First-principles data

When orthorhombic Nb2HfSi6 (space group C222) is calculated with AM05, the formation enthalpy is -0.70 eV per atom. When cubic ZnPtCaSr (space group F-43m) is calculated with LAK, the formation enthalpy is -0.55 eV per atom. We ran DFT (LDA) on GaAl3Sb2As2 (space group Pmm2) and found that its formation enthalpy is -0.28 eV per atom. We ran optB86b-vdW on monoclinic In2CdCu2Se5 (space group Cm) (remark: doubtful: it includes the strain energy of another functional's geometry) and found that its formation enthalpy is -0.42 eV per atom. When rock salt hafnium(IV) carbide is calculated with PET-OMAD-S (machine-learned potential), the formation enthalpy is -1.01 eV per atom. As measured, it has a formation enthalpy of -225.9 kJ/mol (cubic, 298 K). We ran rev-vdW-DF2 on trigonal Zr2HfS6 (space group P-31m) and found that its formation enthalpy is -1.80 eV per atom. When tetragonal AlAuTa (space group I4mm) is calculated with DFT (LDA) (remark: doubtful: it includes the strain energy of another functional's geometry), the formation enthalpy is -0.26 eV per atom. When NbTiGeSi3 (space group C2) is calculated with DFT-PBEsol, the formation enthalpy is -0.61 eV per atom. We ran PET-OMat-S (machine-learned potential) on tetragonal AgPt2V (space group P4/mmm) and found that its formation enthalpy is -0.38 eV per atom. We ran r2SCAN+SOC on rhombohedral Pd2LaMg (space group R-3m) and found that its formation enthalpy is -0.76 eV per atom. When monoclinic CaSr3Se8 (space group P2) is calculated with OFR2, the formation enthalpy is -1.42 eV per atom. We ran PET-OMat-S (machine-learned potential) on LaCoC2 (space group Amm2) and found that its formation enthalpy is -0.32 eV per atom. We ran DFT-PBEsol on RhInSn (space group Ima2) and found that its formation enthalpy is -0.41 eV per atom. When Sn4SSe2Te (space group R3m) is calculated with optB88-vdW (remark: doubtful: it includes the strain energy of another functional's geometry), the formation enthalpy is -0.44 eV per atom. When monoclinic TiVGe4 (space group C2/m) is calculated with DFT (r2SCAN), the formation enthalpy is -0.15 eV per atom. When hexagonal Mg5Pd (space group P-62m) is calculated with r2SCAN+D3(BJ)-ATM, the formation enthalpy is -0.23 eV per atom.